[r2SCAN] Sn at the Σ5 (001) twist grain boundary in bcc Mo, one solute atom per 0.99 nm² (remark: only its sign was checked against measurements): Rice-Wang change in the work of separation per solute atom (negative if embrittling) (solute at its most stable site on either fracture surface) = -2.01 eV, change in the work of separation per area (solute at its most stable site on either fracture surface) = -0.32 J/m²
[r2SCAN] H at the Σ17(410)[001] STGB in fcc Cu, 0.79 nm² per solute atom (remark: only its sign was checked against measurements): Rice-Wang change in the work of separation per solute atom (negative if embrittling) (solute left where the cleavage finds it) = -0.40 eV, change in the work of separation per area (solute left where the cleavage finds it) = -0.08 J/m²
[PBEsol] Zn at the Σ13 (31-40)[0001] symmetric tilt grain boundary in hcp Ru, one solute atom per 0.83 nm² (remark: only its sign in r2SCAN was checked against measurements): Rice-Wang change in the work of separation per solute atom (negative if embrittling) (solute left where the cleavage finds it) = -1.00 eV